Sc₃Ir₂In₃(101̄0) slab (P6̄2m), thickness t = 6.4 Å by r2SCAN+D3(BJ)-ATM+SOC → work function φ 3.70 eV
La₃In₂Ga₂(010) slab (C2/m), thickness t = 8.3 Å by optB88-vdW → work function φ 3.31 eV
TaV₅W₄(101) slab (P4/mmm), thickness t = 9.0 Å by r2SCAN+SOC → work function φ 3.95 eV
YSc₂Ni₃(110) slab (P4/mmm), thickness t = 9.0 Å by optPBE-vdW → work function φ 3.47 eV